Calculated properties

Calculations on a bismuth-on-tin substitution in D019 Ti3Sn (space group P63/mmc) (1 out of 6) with DFT-LDA (remark: doubtful: it includes the strain energy of another functional's geometry) yield a substitution energy E_sub of 0.79 eV.
Calculations on a neutral Pd interstitial in LaPd6Bi (space group P4/mmm) (32-atom cell) with r²SCAN yield a largest displacement of a host atom of 1.568 Å.
With MS1, we obtain for the (110) facet of Ba3In2As4 (space group C2/m) (film thickness 12.5 Å) an EA of 2.77 eV.
With r2SCAN+rVV10, we obtain for a zinc-on-iron substitution in FeIr4 (space group C2/m) (1 out of 6) (remark: doubtful: it includes the strain energy of another functional's geometry) a substitution energy E_sub of 0.10 eV.
Calculations on InGa4As3Sb2 (space group R3m) with PET-OMAD-S (machine-learned potential) (remark: without LO-TO splitting) yield a maximum zone-center phonon frequency (no LO-TO splitting) of 250 cm-1.
With HSE, we obtain for the (100) facet of perovskite YGaO3 (film thickness 5.5 Å) a calculated smallest direct gap of 4.174 eV.
Calculations on Zr substituting for Ta (site 1 of 2) in Ta3Nb4 (space group I4/mmm) (1 in 15) with r²SCAN yield a substitution energy E_sub of 0.41 eV.
With r2SCAN+rVV10, we obtain for neutral carbon at an interstitial site in Co2Al3Si (space group Fd-3m) (24-atom supercell) a near-Fermi-level density of states (DOS, window half-width ≈ 0.4 eV) of 0.439 states/eV per atom.
Calculations on the (100) surface of NbRh8 (space group I4/mmm) (8.1 Å film) with r2SCAN+SOC yield a calculated band gap of 0.00 eV.
Calculations on a neutral La-on-Ca antisite in CaLaRh2 (space group P4/mmm) (32-atom cell, from the pure elements) with HSE (remark: doubtful: it includes the strain energy of another functional's geometry) yield an E_form of -0.56 eV.
With TASK, we obtain for the (100) facet of Na2AgAsS4 (space group I-4) (film thickness 7.0 Å) a VBM depth below vacuum of 6.08 eV.
Calculations on the (100) facet of Cu2GeS2Te (space group Imm2) (film thickness 7.8 Å) with HSEsol (remark: doubtful: it includes the strain energy of another functional's geometry) yield a surface formation energy of 0.40 J/m².
With DFT-LDA, we obtain for the (11-20) facet of BaBi2O6 (space group P-31m) (film thickness 5.6 Å) a VBM depth below vacuum of 7.27 eV.
Calculations on the (010) surface of LuMoO4Cl (space group P-1) (11.9 Å film) with mTASK yield a VBM depth below vacuum of 8.66 eV.
Calculations on the (100) surface of FeAuZn (space group P4/nmm) (11.8 Å film) with HSE12s (remark: doubtful: it includes the strain energy of another functional's geometry) yield a surface formation energy of 1.15 J/m².
Calculations on a sulfur-on-fluorine substitution (3-fold site) in β-Na2ThF6 (1 out of 18) with rMS-RPBEl yield a cell spin magnetic moment of 1 μB and a maximum site-projected spin moment of 0.519 μB.
Calculations on a neutral aluminum-on-indium antisite defect (10-fold site) in In5Al (space group Fmmm) (24-atom supercell) with HSE yield a near-Fermi-level density of states (DOS, window half-width ≈ 0.4 eV) of 0.408 states/eV per atom.
Calculations on In6TeSe2S12 (space group I4/m) with LMBJ yield a hole effective mass (harmonic mean over directions) of 2.350 mₑ.
Calculations on Cr substituting for Ge in Ni2Ge (space group P63/mmc) (1 in 12) with r²SCAN yield a near-Fermi-level density of states (DOS, window half-width ≈ 0.4 eV) of 0.606 states/eV per atom, a spin polarisation in the vicinity of the Fermi level of 6.16 %, a cell spin magnetic moment of 4.169 μB and a maximum site-projected spin moment of 3.009 μB.
With PET-MAD-S 1.6 (machine-learned potential), we obtain for PdSnTe4 (space group P21/c) a Debye temperature derived from elastic moduli of 131.5 K.
With rev-vdW-DF2, we obtain for Sn4Te3S (space group Cmc21) an electron band mass of 0.18 mₑ.
Calculations on the (100) facet of Mg2Zn3S4Se (space group I-4m2) (film thickness 3.9 Å) with GGA-PBEsol yield an EA of 3.41 eV.
With r2SCAN+D3(BJ), we obtain for Ta2Sn3Se10 (space group P-1) a near-Fermi-level density of states (DOS, window half-width ≈ 0.4 eV) of 0.229 states/eV per atom.
With HSE, we obtain for a neutral H interstitial in InAl4PAs4 (space group Imm2) (50-atom cell) a calculated max. energy gap near E_F of 1.824 eV and a calculated electronic gap between occupied and empty levels of 0.000 eV.
Calculations on the (11-20) facet of Zr2S3 (space group R-3) (film thickness 6.1 Å) with DFT-LDA yield a workfunction of 4.66 eV.
With SevenNet-l3i5 (machine-learned potential), we obtain for a neutral iridium-on-vanadium antisite defect in VMnIr2 (space group P4/mmm) (pure-element reservoirs, 32-atom supercell) an E_form of 1.07 eV.
With GGA-PBEsol, we obtain for a hydrogen-on-oxygen substitution in ceria (cerium(IV) oxide) (space group Fm-3m) (1 out of 32) a cell spin magnetic moment of 0.998 μB and a maximum site-projected spin moment of 0.070 μB.
With GAM, we obtain for the (010) facet of CaMgF4 (space group C2/c) (film thickness 10.8 Å) a VBM depth below vacuum of 9.12 eV.
Calculations on Hf3Zr2N5 (space group Cm) with r²SCAN yield a near-Fermi-level density of states (DOS, window half-width ≈ 0.4 eV) of 0.314 states/eV per atom.
With HISS, we obtain for a (110)-cut slab of HfTiMnRh (thickness ≈ 9 Å, Re substituted for the outermost Mn) a calculated band gap of 0.00 eV.
With HSE, we obtain for a neutral selenium vacancy (next to 1 Mg and 3 Zn) in Mg2Zn4S3Se3 (space group Cm) (48-atom supercell) a mean radial shift ⟨Δr⟩ of the defect's first neighbours (negative if inward) of -0.280 Å and a largest displacement of a host atom of 0.640 Å.
With MACE-MPA-0 (machine-learned potential), we obtain for perovskite ScVO3 an average volume per atom of 10.8 Å³/atom.